Simulation summary

At the PBE0@PBE level, the LiSbF₂Br₂(100) surface [Pmn2₁] (7.8 Å film) shows an ionization potential of 7.73 eV. At the DFT-PBE level, HfTiV2O8 [Cm] shows an energy of formation of -2.82 eV per atom. According to DFT-PBE, δ′-dititanium nitride [I4₁/amd] has a density of states within about 0.2 eV of the Fermi level of 0.415 states/eV per atom. According to DFT-PBE, the zinc-blende indium phosphide(110) surface [F4̄3m] (16.6 Å film) has a calculated smallest direct gap of 1.038 eV. Experiment gives bulk InP (F-43m) a band gap of 1.35 eV (300 K). At the DFT-PBEsol level, Be₄La₂YScO₁₀ [P1] shows an energy of mixing from Be2LaYO5 and Be2LaScO5 in the Cc structure of 10.39 meV/atom. At the DFT-PBE level, a nanosheet of ordered Sn₀.₂₅Ge₀.₇₅C shows an energy of formation of 1.02 eV per atom. At the DFT-r2SCAN level, the Ga₂CO(112̄0) surface [P3m1] (10.0 Å film) shows a work function of 5.09 eV. At the DFT-PBEsol level, Zn substituting for Li (site 1 of 2) in Li₂TaNbO₆ [R3] (1 in 8) shows a lattice constant a of 5.153 Å, a lattice constant c of 13.82 Å, a mean distance from the doped site to its 6 nearest neighbours of 2.162 Å and a change in volume per atom of 0.983 %. According to DFT-PBE, the (001) surface of rock-salt MgSe [Fm-3m] (16.3 Å film) has a calculated band gap of 1.91 eV. In the lab, bulk MgSe (zinc blende, F-43m) shows a band gap of 4.05 eV (300 K). At the revPBE level, ordered In₀.₅Ga₀.₅As [Pmc2₁] (remark: doubtful: it includes the strain energy of another functional's geometry) shows an energy of formation of -0.26 eV per atom. According to DFT-PBE, the ordered Hf₀.₅Zr₀.₅Zn(110) surface [P4mm] (8.7 Å film) has a mean distance to the nearest neighbour of 2.783 Å, a distance between the film's outermost nuclei of 6.485 Å and a shortest distance between two atoms of 2.633 Å. According to PBEsol+D3(BJ), CdMg₂ZnSe₄ [P4̄2m] has a hole mass (harmonic mean over directions) of 0.332 m_e.